Computed values

We ran r²SCAN on B on the Si site adjacent to a Cu interstitial (B_Si–Cu_i) in alpha-quartz silicon dioxide (charge 0, C1 symmetry, local vibrational mode: the highest of 4, mostly of atoms other than the defect's B, in a phonon gap) (remark: its lab check passed, but had no case like this) and found that its harmonic wavenumber is 1023 cm-1.

We ran PBEsol on the band of the Si-H stretch of SiH3 bonded to Si (one mode per cell) at the reacting site before the step SiH3* → SiH* + H2(g) (at two bonded surface atoms (Si-SiH3 and Si-H)) on otherwise H-covered Si(110) (1.3 nm² cell) and found that its harmonic wavenumber is 2166 cm-1.